Calculated properties

r2SCAN+rVV10 run on amorphous SiO2 with one OH group per six Si atoms (Si36O75H6 model), reaction Si-OH + HCl → Si-Cl + H2O of one molecule with one Si-OH bond, at one 1.62 Å bond selected for a low transition-state energy, attacked Si coordinated by 4 O, leaving O by 1 H and 1 Si, Si–O–H angle 118° (remark: the glass is a bond-switching model; rough, as the saddle's unstable mode wasn't resolved; a higher saddle may lie on the way) finished: change in zero-point energy from the isolated gas molecule and empty glass to the transition state = 0.12 eV